first intermediate (IM1) in the aqueous reaction of the NH₂O⁻ ion with Si(OH)₃-NHSiH₃ (silicon nitride cluster model, Si-N cleavage), 3 further explicit waters, etchant at 1 mol/L, associative path; at this point: adduct by B3LYP-D4/C-PCM → Si–N distance to the leaving group 1.737 Å
first transition state of the Si-N bond-breaking wet-etch reaction of Si(NH₂)₂F-NHSiH₃ (SiN_x cluster model) with aqueous HF₂⁻, 1 further explicit water, etchant at 1 mol/L, associative path; at this point: Si-F forms and H transfer by B3LYP-D4/C-PCM → Si–N distance to the leaving group 1.720 Å, imaginary frequency magnitude 118 cm^-1, incipient Si–F bond length 2.452 Å, angle θ between the incipient bond and the bond to the leaving group (LG) 81 °
fourth transition state in the aqueous cleavage of the Si-N bond of Si(NH2)3-N(SiH3)2 (a cluster model of silicon nitride) by water (helped by HF), 3 further explicit waters, etchant at 1 mol/L, associative path; at this point: Si-O forms by B3LYP-D4/C-PCM → Si–N distance to the leaving group 1.786 Å, imaginary frequency magnitude 110 cm^-1, incipient Si–O bond length 2.330 Å, angle θ between the incipient bond and the bond to the leaving group (LG) 172 °
third transition state for Si–N bond breaking in silicon nitride wet etching by aqueous HF₂⁻ (cluster model Si(OH)₂F-NHSiH₃), 3 further explicit waters, etchant at 1 mol/L, associative path; at this point: Si-N breaks by B3LYP-D4/C-PCM → Si–N distance to the leaving group 2.398 Å, imaginary frequency magnitude 122 cm^-1
the reactant complex of the gas-phase reaction Si(CH3)3(N(CH3)2) + Si(OH)(OSiH3)3 → Si(OH)(CH3)3 + Si(OSiH3)3(N(CH3)2), singlet; second reactant: a molecular model of a lone silanol; surface modeled: silica by ωB97X-D3(BJ) → distance between the Si and N atoms that become bonded in the reaction 3.80 Å, Mayer bond order of the Si–N bond formed in the reaction 0.00
the third transition state in the aqueous cleavage of the Si-N bond of Si(NH2)3-NHCH3 (a cluster model of SiCN) by acid hydrolysis with H3O⁺, 3 further explicit waters, etchant at 1 mol/L, associative path; at this point: Si-N breaks by B3LYP-D4/C-PCM → Si–N distance to the leaving group 2.878 Å, imaginary frequency magnitude 66 cm^-1
activated complex through which SiH₃N(CH₃)₂ and SiH₂I₂ exchange ligands in the gas phase to form SiH₃I and SiH₂IN(CH₃)₂, on the singlet potential energy surface by ωB97X-D3(BJ) → Si···N separation in the bond undergoing cleavage 1.98 Å, Mayer bond index of the breaking Si···N bond 0.67, Si···I separation in the bond undergoing cleavage 2.91 Å, Mayer bond index of the breaking Si···I bond 0.42, d(Si–I) of the forming bond 2.76 Å, Mayer bond order of the forming Si-I bond 0.62
fifth intermediate in the aqueous cleavage of the Si-N bond of Si(NH2)2F-NHSiH3 (a cluster model of silicon nitride) by acid hydrolysis with H3O⁺, 3 further explicit waters, etchant at 1 mol/L, associative path; at this point: adduct by B3LYP-D4/C-PCM → Si–N distance to the leaving group 1.962 Å
first intermediate (IM1) in the aqueous reaction of the HF₂⁻ ion with Si(NH₂)F₂-N(SiH₃)₂ (silicon nitride cluster model, Si-N cleavage), 3 further explicit waters, etchant at 1 mol/L, associative path; at this point: adduct by B3LYP-D4/C-PCM → Si–N distance to the leaving group 1.750 Å
reactant complex of the gas-phase ligand exchange Si(CH3)3(N(CH3)2) + SiH2Cl2 → SiCl(CH3)3 + SiH2ClN(CH3)2, multiplicity = 1 by ωB97X-D3(BJ) → distance between the Si and N atoms that become bonded in the reaction 2.31 Å, Mayer bond order of the Si–N bond formed in the reaction 0.34
second activated complex formed when an aqueous OH⁻ ion cleaves the silicon–nitrogen bond of the SiBN model compound Si(OH)₃-NHBH₂, 3 further explicit waters, etchant at 1 mol/L, associative path; at this point: Si-N breaks and H transfer by B3LYP-D4/C-PCM → Si–N distance to the leaving group 2.580 Å, imaginary frequency magnitude 167 cm^-1
gaseous Si(NMe2)⁺, singlet, cation of: (dimethylamido)silicon by ωB97X-D3(BJ) → Si–N separation 1.640 Å
third intermediate in the aqueous cleavage of the Si-N bond of Si(OSiH3)(NH2)2-NHSiH3 (a cluster model of silicon oxynitride) by water (helped by H3PO4), 3 further explicit waters, etchant at 1 mol/L, associative path; at this point: adduct by B3LYP-D4/C-PCM → Si–N distance to the leaving group 1.780 Å
first transition state (TS1) for breaking the Si-N bond of the Si3N4 model cluster Si(NHSiH₃)₂F-NHSiH₃ with HF in water, 3 further explicit waters, etchant at 1 mol/L, associative path; at this point: Si-F forms and 2 H transfers by B3LYP-D4/C-PCM → Si–N distance to the leaving group 1.710 Å, imaginary frequency magnitude 52 cm^-1, incipient Si–F bond length 2.493 Å, angle θ between the incipient bond and the bond to the leaving group (LG) 78 °
the gas-phase protolysis Si(CH3)3(N(CH3)2) + N2H4 → Si(CH3)3(NHNH2) + HN(CH3)2 by ωB97X-D3(BJ) → r(Si–N) for the bond formed in the first product 1.74 Å, Si–N Mayer bond order in the first product (new bond) 1.11, first product's Hirshfeld charge on silicon 0.41 e, new H–N bond length in the second product 1.01 Å, second-product Mayer bond order for the newly created H–N bond 0.98
first transition state in the aqueous cleavage of the Si-N bond of Si(NH2)2F-NHSiH3 (a cluster model of silicon nitride) by water, 4 further explicit waters, in pure water, associative path; at this point: Si-O forms by B3LYP-D4/C-PCM → Si–N distance to the leaving group 1.712 Å, imaginary frequency magnitude 52 cm^-1, incipient Si–O bond length 2.500 Å, angle θ between the incipient bond and the bond to the leaving group (LG) 80 °